Calculated properties

Within drift-diffusion with the PBEsol/HSE06 barrier, the HfN gate on 2.6 nm HfO2 with a 0.5 nm SiO2 interfacial layer (1 C + 2 N in the O plane, 3 Ga in the contact plane, 3 C + 1 vacant in the 2nd plane) is found to have a gate-source threshold voltage of -0.0829 V. Within drift-diffusion with the PBEsol/HSE06 barrier, the TiN gate on the HfO2/SiO2 dielectric bilayer (2.57 nm/0.4 nm) with 3 O-plane and 4 contact-plane sites unoccupied and a cap plane containing 2 aluminum and 1 zirconium atoms is found to have a gate-source threshold voltage of 0.999 V and a 2D carrier density in the channel of 9.57e-06 10¹²/cm². VN/HfO2 (2.6 nm)/SiO2 (0.4 nm) with 2 N in the oxygen plane was studied in our DFT code (PBE), where its gate-source threshold voltage equals -0.253 V, its log10 of the gate leakage current density equals -3.15 A/cm², its effective WF equals 3.95 eV and its work of separation equals 5.32 J/m². MoC on 2.4 nm HfO2 and 0.7 nm SiO2, cap plane with 1 Al, oxygen plane with 3 vacant, contact plane with 4 vacant was studied in our DFT code (PBE), where its gate-source threshold voltage equals 0.684 V, its log10 of the gate leakage current density equals -9.32 A/cm², its 2D carrier density in the channel equals 0.397 10¹²/cm², its effective WF equals 4.90 eV and its work of separation equals 7.35 J/m². TiC on 1.8 nm HfO2 and 0.4 nm SiO2, cap plane with 1 Al, oxygen plane with 2 N, contact plane with 4 Al was studied in VASP (PBE), where its gate-source threshold voltage equals 0.107 V, its 2D carrier density in the channel equals 12.5 10¹²/cm² and its effective WF equals 4.30 eV. the HKMG stack (NbC gate, 2.2 nm HfO2, 0.4 nm SiO2 interlayer) with 1 Al at the cap plane, 3 atom(s) missing from the O plane, 4 missing from the contact plane and 2 N present in the second plane was studied in drift-diffusion with the PBEsol/HSE06 barrier, where its gate-source threshold voltage equals 0.580 V and its 2D carrier density in the channel equals 2.13 10¹²/cm². Within VASP (PBE), the ZrN-gated HfO2/SiO2 bilayer (1.8 nm/0.7 nm) containing 1 cap-plane Zr along with 3 O-plane and 4 contact-plane vacancies is found to have a gate-source threshold voltage of 0.0149 V, a 2D carrier density in the channel of 10.8 10¹²/cm² and an effective WF of 4.22 eV. TaC on 1.2 nm HfO2 and 0.4 nm SiO2, cap plane with 1 Sc and 1 Ta, oxygen plane with 3 C was studied in our DFT code (LDA), where its gate-source threshold voltage equals 0.709 V, its 2D carrier density in the channel equals 0.566 10¹²/cm², its effective WF equals 4.89 eV and its work of separation equals 8.94 J/m².